Computed values

the gas-phase protolysis Ru(EtCp)(dmpd) + HI → Ru(EtCp)I + Hdmpd, Hdmpd: 2,4-dimethyl-1,3-pentadiene, dmpd: 2,4-dimethylpentadienyl by transition-state theory with Eckart tunneling on PW6B95-D3(BJ)//ωB97X-D3(BJ) (remark: the same calculation in ωB97M-V missed its lab check on rates; a far lower saddle may exist) -> log10 k at 100 °C (high-pressure limit, k in cm³ molecule⁻¹ s⁻¹) -15.8, log10 k at 200 °C (high-pressure limit, k in cm³ molecule⁻¹ s⁻¹) -14.8, log10 k at 300 °C (high-pressure limit, k in cm³ molecule⁻¹ s⁻¹) -14.7, log10 k at 400 °C (high-pressure limit, k in cm³ molecule⁻¹ s⁻¹) -14.6